Simulation summary

- otherwise uncovered (110) surface of AlAs, reaction AsH2* → AsH* + H* (decomposition of an adsorbed fragment; the group's H moves to a surface As atom that is three or more bonds from its site) at two bonded surface atoms (Al-AsH2 and As-H), 1.36 nm² cell: rev-vdW-DF2//r²SCAN+rVV10 (remark: not checked against measurements) reaction energy 0.87 eV
- baddeleyite-type hafnium oxide, v_O-H_i, on the O site with 4 Hf neighbours at a mean 2.20 Å, net spin 1 μB at charge 0 and 0 μB at charge -1, in a metastable form at charge 0: HISS (remark: one charge is never the lowest (negative U); such values missed their lab check) Franck-Condon photoionization energy for electron release from charge -1 2.81 eV
- α-Al2O3(1-102) after fluorination, carrying 8.2 terminal and 8.2 bridging F atoms per nm², surface O atom (bonded to 3 Al; 2.5 Å below the adsorbate-free surface's top heavy atom; one of 2 alike) beside reacted HfCl4 (split into Cl3Hf (on F) and Cl (on Al)), coverage 0.82 per nm²: r²SCAN on r²SCAN+rVV10 geometries (remark: the surface is metastable, as it has a lower form; other products may be lower) Bader charge on O in the ground state -1.63 e, Bader charge on core-ionised O, counting the hole's positive charge -0.91 e
- Ni3Si (Pm-3m), Sc on Ni's site: r2SCAN meta-GGA (remark: not checked against measurements) heat of solution of scandium (references: bulk Sc and bulk Ni) 0.50 eV
- shorted metal-ferroelectric-metal structure of Pca2_1 Hf0.5Zr0.5O2(111) with Ru(0001) as top and bottom electrodes, 6 cation planes thick, ordered alloy, hcp Ru strained to fit the film, abrupt single-domain model, polarization counted from cubic fluorite, with Pt in place of the metal of the electrode's first plane at its top interface, polarized toward the top interface: r²SCAN+rVV10 (remark: not checked against measurements) out-of-plane polarization at the film center normalized to the bulk value 110 %
- InGaZnO4 with an amorphous structure, O atom (bonded to 1 In, 1 Ga and 1 Zn; 2.79 Å from the defect) at an O vacancy with one H 2.2 Å away (charge -1; as H on metal; the missing O was bonded to 1 Ga and 2 Zn; the metals nearest to the vacant site are Zn at 1.6 Å, Ga at 1.7 Å, Zn at 1.7 Å, Zn at 2.7 Å and Zn at 3.3 Å): r2SCAN meta-GGA (remark: such values missed their lab check; a learned potential made the glass; it may ionize in a larger cell; metals trap two of the electrons, and in HSE06 such forms are almost never as stable as charge +1) ¹⁷O C_Q 3.93 MHz, quadrupolar asymmetry 0.36
- an intermediate of the gas-phase ligand exchange RhCl3 + Ga(CH3)3 → Rh(CH3)Cl2 + Ga(CH3)2Cl, singlet, with both the old and the new bonds: ωB97X-D3(BJ) bond length d_Rh–Ga of the additional bond between the two reacting species 2.42 Å, MBO of the extra Rh–Ga bond between the two reactants 0.34, bond length d_Rh–C of the additional bond between the two reacting species 2.44 Å, MBO of the extra Rh–C bond between the two reactants 0.40, Hirshfeld charge of the first reactant fragment -0.20 e
- reaction of S(O)2(OH)(OOH) with GeH3(GeH3) in water to give H2SO4 and GeH3(OGeH3), undissociated molecules at 1 mol/L in pure water, no explicit solvent: DLPNO-CCSD(T)/CBS//B3LYP-D4 plus ωB97M-V/SMD solvation (remark: checked against only a few measurements) Gibbs free energy of reaction at 25 °C -373.1 kJ mol⁻¹
- breaking of the Si–C bond in Si(OH)3-CH2SiH3 (model cluster for SiC or SiCO) by aqueous HF, 6 further explicit waters, etchant at 1 mol/L, an alternative to the lowest path found, associative path: ωB97M-V/C-PCM//B3LYP-D4 (remark: this method missed its lab check) Δ‡G at 25 °C (greatest increase from the reactants or any preceding local minimum) 176.7 kJ mol⁻¹
- reaction Hf(N(CH3)2)4(NH3)* → Hf(N(CH3)2)4(NH2)* + H* on Hf/N-terminated HfN(100): harmonic transition-state theory on rev-vdW-DF2 (remark: this method missed its lab check on barriers; further bonds break past the saddle) log10 of the rate constant of the forward reaction in s⁻¹ at 200 °C -1.3, log10 of the rate constant of the forward reaction in s⁻¹ at 300 °C 1.2, log10 of the rate constant of the forward reaction in s⁻¹ at 400 °C 2.9, log10 of the reverse rate constant in s⁻¹ at 300 °C, per site at unit coverages -16.4
- niobium (Im-3m, #229), Cl interstitial migration, at the highest saddle for diffusion in three dimensions, Cl next to 8 Nb: r2SCAN meta-GGA d_min(Cl-Nb) 2.33 Å, d(Cl–nearest ideal Nb site) 1.86 Å, site-to-site distance d for the Cl jump 1.66 Å
- clean MgO(100) surface, Si atom (bonded to 2 H and 2 N, and to O of the surface) of intact adsorbed SiH2(NEt2)2, coverage 0.57 per nm²: r²SCAN+rVV10 distance from Si to its nearest bonded H neighbour 1.55 Å, d_max(Si–H) 1.56 Å, internuclear distance of the silicon-nitrogen bond 1.81 Å, silicon–oxygen bond distance to the surface 1.73 Å, height along the surface normal, measured from the adsorbate-free slab's topmost heavy atom 1.9 Å
- extra Sb atom in organosilicate glass (SiCOH) with one methyl group to three Si, charge +2, mean over cells' lowest sites: r2SCAN meta-GGA (remark: this method missed its lab check; the glass is a bond-switching model) shortest interatomic distance from Sb 2.17 Å
- elementary step Ti(N(CH3)2)4* → Ti(N(CH3)2)3* + N(CH3)2* on an H-precovered (13.2 nm⁻²) Si-terminated C54-TiSi2(111) slab, 1.82 nm² cell: optB88-vdW//rev-vdW-DF2 (remark: the same calculation in rev-vdW-DF2 missed its lab check on clean surfaces' barriers; the layer has a lower arrangement that the search missed; the surface itself rearranges; counts from the reactant's rearranged layer; the top may be too high, as its layer is in a higher form than the reactant's; the search may have missed a lower arrangement of the layer; may include a further rebuilding of the surface; any barrier to entering the layer is left out) ETS relative to the gas-phase reactant -0.18 eV
- wurtzite GaN (P63mc), Sn on Ga's site next to interstitial F, in its lowest form at each charge: HSE06 hybrid DFT (remark: not checked against measurements) (0/+) charge transition level above the VBM 0.20 eV, dε(+1/0)/dP, referenced to the VBM -21 meV/GPa, pressure dependence of the (+1/0) level depth below EC, d(EC − ET)/dP 59 meV/GPa
- protonolysis reaction AlCl2F(g) + HF(g) → AlClF2(g) + HCl(g): ωB97X-D3(BJ) Al-F bond length in the first product (bond formed by the reaction) 1.64 Å, Mayer bond order of the new Al-F bond in the first product 1.15, net atomic charge of Al in the first product by Hirshfeld partitioning 0.75 e, new H–Cl bond length in the second product 1.28 Å, Mayer bond index for the H-Cl bond formed in the second product 0.99
- O-doped BP (F-43m, 6.7×10²⁰ cm⁻³, 1.56% of P sites substituted), periodic array of neutral dopants, at the undoped r2SCAN lattice, site symmetry 3m, no spin-orbit coupling: TASK on r²SCAN geometries (remark: not checked against measurements) majority-spin VB edge shift (doped − undoped), lowest split level -0.141 eV, spectral weight carried by the lowest level split from the top of the valence band, for majority spin 22 %, shift of the second-lowest majority-spin VBM-derived level upon doping -0.069 eV, majority-spin spectral weight carried by the second-lowest level arising from the splitting of the valence band maximum (VBM) 64 %, shift on doping of the third level from the bottom of the split valence band edge, spin majority 0.343 eV, share of spectral weight in the third-lowest sublevel of the split VBM, majority spin 10 %
- amorphous In-Zn oxide (In:Zn = 1:3), O atom (bonded to 1 In and 3 Zn; 2.78 Å from the defect) at an O vacancy (charge 0; the missing O was bonded to 1 In and 3 Zn; nearest metals Zn at 1.5 Å, Zn at 1.5 Å, In at 2.1 Å, Zn at 2.5 Å and Zn at 3.0 Å): HSE06 on r²SCAN geometries (remark: such values missed their lab check; a learned potential made the glass; it may ionize in a larger cell) ¹⁷O C_Q -3.51 MHz
- Hf(CH3)2Cp2 adsorbed on Si-terminated HfSi(210) (axes b < c < a): rev-vdW-DF2 (remark: this method missed its lab check on binding energies) ΔG of adsorption at 200 °C and a pressure of 10 Pa, harmonic adsorbate model 0.14 eV, ΔG of adsorption at 300 °C and a pressure of 10 Pa, harmonic adsorbate model 0.42 eV, ΔG of adsorption at 400 °C and a pressure of 10 Pa, harmonic adsorbate model 0.71 eV
- H-terminated Si0.5Ge0.5(100)-(2×1) (one H per dimer atom), one impact of a neutral 25 eV Ar atom, incident along the normal, aimed at a point 0.1 Å from the highest Si atom, on a line that passes 0.50 Å from H 1.4 Å above the top and 0.10 Å from Si at the top, slab at 0 K, depths below the host's highest atom, negative above it: r²SCAN molecular dynamics (remark: one trajectory, not a mean) projectile kinetic energy at 1.2 fs 25.00 eV, projectile kinetic energy at 7.1 fs 24.88 eV, projectile kinetic energy at 13.1 fs 23.98 eV, projectile kinetic energy at 18.9 fs 21.07 eV, projectile kinetic energy at 25.5 fs 17.56 eV, projectile kinetic energy at 32.5 fs 7.73 eV
- a-In-Zn-O (cation ratio In:Zn = 1:1), In atom (bonded to 5 O; to 6 O without the defect; 2.32 Å from the defect) at an O vacancy (charge +2; the missing O was bonded to 2 In and 2 Zn; nearest metals Zn at 2.1 Å, Zn at 2.2 Å, In at 2.3 Å, In at 2.8 Å and In at 3.3 Å): HSE06 on r²SCAN geometries (remark: such values missed their lab check, which had only other elements; a learned potential made the glass) QCC C_Q for In-115 149 MHz
- amorphous multicomponent oxide with In, Ga and Zn cations in a mole ratio of 1:3:2, O atom (bonded to 2 Ga and 1 Zn; 2.91 Å from the defect) at interstitial H (charge -1; as a hydroxyl; nearest metals Zn at 2.6 Å, Zn at 2.7 Å, Ga at 2.7 Å, In at 2.8 Å and Ga at 2.9 Å): LAK on r²SCAN geometries (remark: such values missed their lab check; a learned potential made the glass; metals trap two of the electrons, and in HSE06 such forms are almost never as stable as charge +1) ¹⁷O C_Q 5.41 MHz
- a-In-Ga-O (cation ratio In:Ga = 1:2), O atom (bonded to 3 In and 1 Ga; 2.77 Å from the defect) at an O vacancy holding one H (charge +1; as H on metal; the missing O was bonded to 2 Ga; nearest metals Ga at 1.8 Å, Ga at 2.0 Å, Ga at 2.7 Å, In at 3.3 Å and In at 3.6 Å): r2SCAN meta-GGA (remark: such values missed their lab check; a learned potential made the glass) ¹⁷O C_Q 3.42 MHz, quadrupolar asymmetry 0.37
- a-In-Ga-O (cation ratio In:Ga = 1:5), Ga atom (bonded to 4 O at 1.84 to 1.89 Å) (the 3rd highest in coupling of 3 such), defect-free, quenched sample 3: HSE06 on r²SCAN geometries (remark: such values missed their lab check; a learned potential made the glass; the sign means little, as η is near 1) C_Q(⁷¹Ga) -16.7 MHz